Computed values

Rh2ScY (Fm-3m, cubic) was studied in DFT-r2SCAN, where its number of 4d electrons per yttrium atom in filled states equals 2.1, its band center ε_4d − E_F of occupied Y states equals -2.82 eV, its number of 3d electrons per scandium atom in filled states equals 1.7, its band center ε_3d − E_F of occupied Sc states equals -2.48 eV, its number of 4d electrons per rhodium atom in filled states equals 8.4 and its band center ε_4d − E_F of occupied Rh states equals -2.71 eV.
Within DFT-r2SCAN, Sc8C3O (R-3m, rhombohedral) is found to have a compression modulus of 94 GPa.
Within r2SCAN+U, CrMn3La3SrO12 (R3, rhombohedral) is found to have a hole effective mass in the ab plane of 0.60 m₀ and a hole effective mass along c of 1.7 m₀.
Th2PbRb2Te6 (C2/m, monoclinic) was studied in r2SCAN+rVV10, where its hole mass along the b-axis equals 0.93 m₀, its effective hole mass parallel to a equals 1.2 m₀ and its hole effective mass m_h* normal to the (001) plane equals 5.6 m₀.
CaFeF5 (C2/c) was studied in r2SCAN+U, where its elastic tensor component C11 equals 185 GPa, its elastic tensor component C12 equals 21.5 GPa, its elastic tensor component C13 equals 60.4 GPa, its elastic tensor component C22 equals 143 GPa, its elastic tensor component C23 equals 51.7 GPa and its elastic tensor component C33 equals 122 GPa.
U3SrRb4S12 (Im-3m, cubic) was studied in r2SCAN+rVV10, where its valence-band separation E_v1 − E_v2 equals 0.00 eV.
Within DFT-r2SCAN, La8Si5Sb (I-4, tetragonal) is found to have an elastic tensor component C11 of 97.6 GPa, an elastic tensor component C12 of 28.6 GPa, an elastic tensor component C13 of 29.0 GPa, an elastic tensor component C33 of 105 GPa, an elastic tensor component C44 of 26.2 GPa and an elastic tensor component C66 of 24.9 GPa.
Within DFT-r2SCAN, Zn16AgHf2 (R3m, rhombohedral) is found to have a real part ε_1 of the complex permittivity for 633 nm light of 5.6 and an imaginary dielectric function ε_2(633 nm) of 27.
Within r2SCAN+rVV10, K2NbBr4F2 (C2/m) is found to have a Nb quadrupolar coupling magnitude of 50.3 MHz, a highest NQR transition frequency for Nb of 8.37 MHz, a V_zz(F) of 1.16 ×10²¹ V/m² and a fluorine electric field gradient (EFG) asymmetry parameter of 0.35.
AgLi2IBr2 (Cmc21, orthorhombic) was studied in r2SCAN+rVV10 shifted to the HSE06 gap, where its a-axis refractive index at 589 nm equals 1.87, its refractive index n_b at 589 nm equals 1.89 and its n (E ∥ c, λ = 589 nm) equals 1.90.
TaLaO4 (I41/a, tetragonal) was studied in DFT-r2SCAN, where its hole effective mass in the ab plane equals 2.7 m₀ and its hole effective mass along c equals 7.4 m₀.
C9H18F3O3STe2 (P-1) was studied in r2SCAN+rVV10, where its calculated band gap equals 1.60 eV.